A Nb-on-Al substitution in α-Al2O3 (space group R-3c) (charge 0, spin 1, about C3 symmetry, nucleus: Nb with 6 O at 2.04 to 2.13 Å, part of the defect and with the most spin) was studied in DD-PBE0 on HSE06 geometries, where its local spin population from Voronoi analysis equals 1.519 electrons.

Within LAK on r2SCAN geometries, an O atom (bonded to 2 Ga and 1 Zn; 3.21 Å from the defect) at interstitial H (charge -1; as H on metal; nearest metals Zn at 1.6 Å, Zn at 1.8 Å, Ga at 2.9 Å, Zn at 3.2 Å and Zn at 3.3 Å) in amorphous oxide of Ga and Zn in the atomic ratio 1:1 (remark: such values missed their lab check; a learned potential made the glass; usually not the lowest form at this charge) is found to have a nuclear quadrupole coupling constant C_Q of ¹⁷O of 5.06 MHz.

The reaction Y* + GeCl4(g) → [1 Ge in Y's place, with 1 Cl adsorbed]* + YCl3(g) at a top Y atom (originally bonded to 5 O) on clean Y2O3(111) surface of the bixbyite phase (1.94 nm² cell) was studied in r2SCAN+rVV10 (remark: not checked against measurements), where its reaction energy ΔE of the surface conversion equals -0.68 eV.

NH2 adsorbed on bare W-terminated WC(0001) (coverage 1.14 per nm², intact) was studied in RPBE (remark: at best metastable, as a reacted form is lower in r2SCAN+rVV10), where its shortest bond from adsorbate N to surface W equals 2.16 Å.

Within r2SCAN+rVV10, a loss peak (mostly the umbrella of CH3 bonded to Si) in the infrared difference spectrum (after less before, reacting groups only, field normal to the surface, 20 cm-1 line width) of the step O-SiMe3* + [AlMe2(OiPr)]2 → O-Al2Me3(OiPr)2* + SiMe4 (earlier: SiMe3(NMe2) binds at O-H and loses NMe2 as HNMe2) on hydroxylated (101) face of α-cristobalite SiO2 with 4.9 OH nm⁻² present as single silanols (1.6 nm² cell) (remark: such values missed their lab check in r2SCAN+rVV10; the product may have lower forms) is found to have a harmonic normal-mode frequency of 1274 cm^-1.

Y on Ca's site next to interstitial H in CaF2 (space group Fm-3m) (in its lowest form at each charge) was studied in HSE (remark: not checked against measurements), where its defect relaxation volume for q = 0 equals 2.6 Å^3, its lowest (most negative or least positive) strain derivative of the formation energy among defect orientations, (001) biaxial tension, q = 0 equals -33 meV/%, its (dE_f/dε_∥)_max over orientations, (001) biaxial strain, tension positive, q = 0 equals -13 meV/%, its strain derivative of the defect formation energy for uniaxial stress along [110] (tensile strain positive), charge state 0, minimum over defect orientations equals -8 meV/% and its maximum ∂E_form/∂ε over orientations, uniaxial tension along [110] with lateral relaxation, charge state 0 equals -3 meV/%.

The V_N–O complex in Ta5N6 (space group P63/mcm) (O next to 5 Ta and 1 N, including the vacancy's formation, O taken from H2O with release of H2, removed N referred to the pure element) was studied in RPBE on rescaled r2SCAN geometries (remark: not checked against measurements; the real crystal is probably full of vacancies, unlike this ideal one), where its energy of solution ΔE_sol (ZPE not included) equals 1.23 eV and its zero-point-corrected dissolution energy (zero-point term from r²SCAN) equals 1.02 eV.

interstitial O near the interface of amorphous Al2O3 on amorphous InGaZnO4 (0.5 Å into the amorphous InGaZnO4 from interface 2, bonded to 1 O + 1 Zn at charge +2, bonded to 1 Al + 2 In + 1 Zn at charge -2) was studied in HSE (remark: one site in one model; a metastable level; this method missed its lab check), where its +1/0 trap level above the valence band edge of amorphous InGaZnO4 equals 1.61 eV, its thermodynamic transition level (+1/0), energy below the conduction band minimum of amorphous InGaZnO4 equals 1.01 eV, its +1/0 trap level above the valence band edge of amorphous Al2O3 equals 1.48 eV and its thermodynamic transition level (+1/0), energy below the conduction band minimum of amorphous Al2O3 equals 3.95 eV.

Within HSE06 on r2SCAN geometries, a Ga atom (neighbours O at 1.81, 1.84, 1.86 and 1.90 Å; nearest metal In at 2.93 Å; 1.99 Å from the defect) at an O vacancy (charge +2; the missing O was bonded to 1 In and 2 Ga; nearest metals Ga at 1.7 Å, Ga at 2.0 Å, In at 2.5 Å, Ga at 3.0 Å and Ga at 3.0 Å) in amorphous In-Ga oxide (In:Ga = 1:2) (remark: such values missed their lab check; a learned potential made the glass) is found to have a ⁷¹Ga quadrupolar coupling constant C_Q of -14.8 MHz and an EFG asymmetry parameter η of 0.63.

Within binary-encounter-Bethe (BEB) theory on G0W0 levels//ωB97X-D3(BJ), gaseous Co(EtCp)(OH) (name: (ethylcyclopentadienyl)(hydroxo)cobalt) (remark: not checked against measurements) is found to have a total electron impact ionisation cross-section at 10 eV of 0.389 Å², a total electron impact ionisation cross-section at 12 eV of 1.22 Å², a total electron impact ionisation cross-section at 15 eV of 3.34 Å², a total electron impact ionisation cross-section at 20 eV of 7.82 Å², a total electron impact ionisation cross-section at 30 eV of 14.7 Å² and a total electron impact ionisation cross-section at 50 eV of 20.8 Å².

N-on-O substitution close to the Al2O3/GaN(0001) heterointerface (1.8 Å into the amorphous Al2O3 from interface 2, the N face, (000-1), of GaN against Al2O3, at a site bonded to 3 Al, Fermi level at the VBM of GaN, against N2 molecules and O2 molecules) was studied in HSE (remark: one site in one model; includes a wider rearrangement of the stack; not checked against measurements), where its E_form(q = +2) equals 4.07 eV.

the aqueous cleavage of the Si-N bond of Si(OSi(OH)3)(OH)2-NHSiH3 (a cluster model of nitride with silica on it) by HF2⁻ with NH4⁺ (3 further explicit waters, etchant at 1 mol/L, its parts already together, associative path) was studied in r2SCAN-D4/SMD//B3LYP-D4 (remark: this method missed its lab check; ωB97M-V's Si-N barriers are far below those from measured etch rates), where its overall free-energy barrier ΔG‡ (25 °C, largest climb from the reactants or any earlier minimum) equals 31.2 kJ/mol and its decadic logarithm of the Eyring–Polanyi rate per bond in s⁻¹ at 25 °C with the pre-formed etchant complex at 1 mol dm⁻³ equals 7.3.

Si(NH2)2(OH)-NHSiH3 + NH2OH (via O) in aqueous solution, Si-N bond cleavage (silicon nitride cluster model) (3 further explicit waters, etchant at 1 mol/L, associative path) was studied in ωB97M-V/C-PCM//B3LYP-D4 (remark: this method missed its lab check; in ωB97M-V/SMD it lies below a neighboring minimum, so is no barrier from that side), where its G(TS3, H transfer) − G(isolated reactants) at 25 °C equals 55.9 kJ/mol.

AlI on the Al/Cu-terminated η2-CuAl(001) surface, with a the longest and b the shortest cell axis was studied in detailed balance with unit sticking on optB88-vdW//rev-vdW-DF2 (remark: the same calculation in rev-vdW-DF2 missed its lab check on binding energies), where its log10 of the desorption rate constant in s⁻¹ at 200 °C equals -5.7, its log10 of the desorption rate constant in s⁻¹ at 300 °C equals -1.9 and its log10 of the desorption rate constant in s⁻¹ at 400 °C equals 0.7.

Within r2SCAN with semicore states, an In atom (bonded to 5 O at 2.03 to 2.28 Å) in amorphous oxide of In and Ga in the atomic ratio 2:1 (defect-free, quenched sample 4) (remark: such values missed their lab check, which had only other elements; a learned potential made the glass) is found to have a ¹¹⁵In quadrupolar coupling constant C_Q of -217 MHz.

a ferroelectric Pca2_1 HfO2(001) film sandwiched between Pt(111) electrodes under short-circuit conditions (8 cation planes thick, fcc Pt strained to fit the film, abrupt single-domain model, polarization counted from cubic fluorite) was studied in PBEsol in Quantum ESPRESSO on r2SCAN+rVV10 geometries (remark: not checked against measurements; the electrode is strained by up to 6.2%; an electrode reconstructed), where its out-of-plane internal field E_int in the film (positive if parallel to the polarization) equals 3.1 MV/cm.

the MoF6 + Si2H6 reaction MoF6(g) + 3/2 Si2H6(g) → Mo(s) + 3 SiF2(g) + 9/2 H2(g) was studied in rev-vdW-DF2 (remark: this method missed its lab check, putting depositions too far uphill), where its ΔE_rxn (electronic) equals -2.01 eV, its reaction Gibbs energy at 200 °C with all gaseous species at partial pressures of 1 bar equals -5.49 eV, its reaction Gibbs energy at 300 °C with all gaseous species at partial pressures of 1 bar equals -6.15 eV and its reaction Gibbs energy at 400 °C with all gaseous species at partial pressures of 1 bar equals -6.81 eV.

Within ωB97M-V/C-PCM//B3LYP-D4, the aqueous cleavage of the Ta-O bond of TaO(OH)2-OTaO(OH)2 (a cluster model of Ta2O5) by HF2⁻ (4 further explicit waters, etchant at 1 mol/L, an alternative to the lowest path found, a path on which the metal first binds the new group) (remark: this method missed its lab check; rough, as a constrained structure stands in for a saddle; the metal has fewer neighbors than in many solids, so may react far more easily than its film; the metal may hold too few waters; ωB97M-V's barriers on metals are below measured ones; forms with a further bridge, which can be much lower, were left out) is found to have an overall free-energy barrier ΔG‡ (25 °C, largest climb from the reactants or any earlier minimum) of 84.4 kJ/mol.

WOF4 adsorbed on Si-terminated tetragonal WSi2(112) precovered with 3.2 N(CH3)2 per nm² (1.24 nm² cell) was studied in r2SCAN+rVV10//rev-vdW-DF2 (remark: the same calculation in rev-vdW-DF2 missed its lab check on clean surfaces), where its adsorption energy E_ads (negative = bound) equals -1.01 eV and its change in adsorption energy relative to the clean surface (positive = weaker binding) equals -0.38 eV.

the gas-phase abstraction Ru(cymene)(chd) + OH → Ru(cyclo[C(CH(CH2)(CH3))CHCHC(CH3)CHCH])(chd) + H2O (chd: 1,3-cyclohexadiene, cymene: p-cymene) was studied in ωB97X-D3(BJ), where its S(products) − S(reactants) at 298 K and 1 bar equals 14.5 J/(mol K) and its vibrational zero-point term in Δ_rH equals -6.0 kJ/mol.

Within r2SCAN+rVV10, the band of the symmetric C-H stretch of CH3 bonded to N (the higher in wavenumber of 2 such; 2 modes per cell) at the reacting site after the step Hf(NEtMe)4 → Hf(NEtMe)3* + NEtMe* on bare Ge(100), with buckled dimers (p(2×2)) (1.3 nm² cell) (remark: not checked against measurements; the product may have lower forms) is found to have an absolute IR intensity A per cell (E-field perpendicular to the surface) of 25 km/mol.

Within r²SCAN, an In atom (with a share of the trapped electrons; neighbours O at 2.13, 2.20, 2.24, 2.25 and 2.36 Å; nearest metal Ga at 2.97 Å; 2.1 Å from the defect) at an O vacancy with one H 2.4 Å away (charge -1; as H on metal; the missing O was bonded to 3 In and 1 Ga; the metals nearest to the vacant site are Ga at 1.4 Å, In at 1.9 Å, In at 2.1 Å, In at 2.5 Å and Ga at 3.4 Å) in amorphous-phase InGaZnO4 (remark: such values missed their lab check, which had only other elements; a learned potential made the glass; it may ionize in a larger cell; metals trap two of the electrons, and in HSE06 such forms are almost never as stable as charge +1) is found to have a ¹¹⁵In quadrupolar coupling constant C_Q of 151 MHz and an EFG asymmetry parameter η of 0.67.

A pair made of an Y-on-Hf substitution and a Ta-on-Hf substitution in monoclinic HfO2 (space group P21/c) (in its lowest form at each charge) was studied in HSEsol (remark: not checked against measurements), where its Ω_rel for q = -1 with E_F at the valence-band maximum equals 6.5 Å^3 and its relaxation volume at charge -1, Fermi level at the bottom of the conduction band equals 4.7 Å^3.

Within G0W0@ωB97X-D3(BJ)//ωB97X-D3(BJ), gaseous InCl2(PH3) (name: dichloro(phosphine)indium) (remark: not checked against measurements) is found to have a binding energy of the occupied level numbered 7 from the HOMO, degenerate sets counted once of 12.0 eV, a binding energy of the occupied level numbered 8 from the HOMO, degenerate sets counted once of 12.1 eV, a binding energy of the occupied level numbered 9 from the HOMO, degenerate sets counted once of 14.1 eV, a binding energy of the occupied level numbered 10 from the HOMO, degenerate sets counted once of 14.6 eV, a binding energy of the occupied level numbered 11 from the HOMO, degenerate sets counted once of 15.4 eV and a binding energy of the occupied level numbered 12 from the HOMO, degenerate sets counted once of 15.4 eV.